At the r2SCAN level, Be₂WScB₂ (P3̄m1, #164) shows a bulk elastic modulus of 191 GPa.
According to PBE, A15 Nb₃Ge has a bulk elastic modulus of 174 GPa.
At the r2SCAN+rVV10 level, Ru₂GdSi₂ (I4/mmm, #139) shows a bulk elastic modulus of 161 GPa.
At the r2SCAN level, HfPdS₂ (Pnma, #62) shows a bulk elastic modulus of 103 GPa.
At the r2SCAN level, KP (P2₁2₁2₁, #19) shows a bulk elastic modulus of 21 GPa.
According to r2SCAN, layered MnLi₂O₃ (C2/m, #12) has a bulk elastic modulus of 127 GPa.
According to r2SCAN, Nb₂N (I4₁/amd, #141) has a bulk elastic modulus of 250 GPa.
At the r2SCAN+rVV10 level, Fe₂BaS₃ (Amm2, #38) shows a bulk elastic modulus of 45 GPa.
According to r2SCAN, SnYb (P4/mmm, #123) has a bulk elastic modulus of 51 GPa.
According to r2SCAN, δ-TiU₂ has a bulk elastic modulus of 138 GPa.
At the r2SCAN level, CrBO3 (R-3c) shows a bulk elastic modulus of 213 GPa.
At the r2SCAN level, YbNiBeSi2 (I-4m2) shows a bulk elastic modulus of 118 GPa.
According to PBE, Tb2Mg3Ni2 (Cmmm) has a bulk elastic modulus of 51 GPa.
According to PBE, CoB (I4₁/amd, #141) has a bulk elastic modulus of 298 GPa.
At the PBE level, NiB (I4₁/amd, #141) shows a bulk elastic modulus of 259 GPa.
At the r2SCAN level, Fe3CuBe2Si2 (P-4m2) (no spin) shows a bulk elastic modulus of 223 GPa.